DFT results

With r2SCAN, we obtain for MgZn₄(Se₂O₄)(Se₂O₅)₂(SeO₃)₂ (space group P1, No. 1) an electric field gradient (EFG) V_zz at magnesium nuclei of -1.84 ×10²¹ V/m², an asymmetry parameter of the electric field gradient at Mg of 0.66, an absolute value of the nuclear quadrupole coupling constant of magnesium of 8.86 MHz and a highest NQR transition frequency for Mg of 2.48 MHz.

Calculations on Mg₃Sn₅ (space group P4/mmm, No. 123) with r2SCAN yield a N(E_F) of 0.46 per eV per atom.

With r2SCAN, we obtain for Rh₄SiAs₃ (space group Pm, No. 6) an elastic tensor component C11 of 297 GPa, an elastic tensor component C12 of 150 GPa, an elastic tensor component C13 of 124 GPa, an elastic tensor component C22 of 244 GPa, an elastic tensor component C23 of 139 GPa and an elastic tensor component C33 of 262 GPa.

Calculations on Sr₂AlGe (space group P2₁/m, No. 11) with r2SCAN yield an atomic volume of 31 Å^3/atom.